DFT results

hybrid DFT (HSE06) run on Si vacancy near the Al2O3/Si(001) interface, 4.6 Å into the Si from interface 2, the lower (001) face of Si against Al2O3, at a site bonded to 4 Si (remark: one site in one model; one charge is only metastable; a nearby site is lower; a lower state of another sort isn't counted; not converged with the cell's size; this method missed its lab check) finished: vertical transition level relative to the Si valence band maximum, q = -3 → -2 = 1.42 eV, Franck-Condon relaxation energy in charge state -2 after the vertical transition from -3 = 0.06 eV, configuration coordinate displacement ΔQ for the -2/-3 transition = 1.7 amu^½ Å
hybrid DFT (HSE06) run on Si vacancy near the SiO2/Si(111) interface, 4.7 Å into Si from interface 2, 4-fold Si-coordinated site (remark: one site in one model; one charge is only metastable; a nearby site is lower; a lower state of another sort isn't counted; includes a wider rearrangement of the stack; its rebonding leaves an atom further out short of a bond; not converged with the cell's size; this method missed its lab check; includes rebonding) finished: vertical transition level relative to the Si valence band maximum, q = +2 → +1 = 0.07 eV, Franck-Condon relaxation energy in charge state +1 after the vertical transition from +2 = 0.28 eV, configuration coordinate displacement ΔQ for the +2/+1 transition = 14.0 amu^½ Å
hybrid DFT (HSE06) run on interstitial H near the interface of Si2N2O on Si(001), 5.6 Å into the Si from interface 1, bonded to 2 Si at charge +1, bonded to 1 Si at charge -1 (remark: one site in one model; a metastable level; its depth differs with its charge; this method missed its lab check; includes rebonding) finished: vertical transition level relative to the Si valence band maximum, q = -1 → 0 = 0.36 eV, Franck-Condon relaxation energy in charge state 0 after the vertical transition from -1 = 0.31 eV, configuration coordinate displacement ΔQ for the 0/-1 transition = 5.2 amu^½ Å